Computed values

BaAlGaB2O7 (R3) / GGA-PBEsol / conduction-band effective mass: 0.56 m0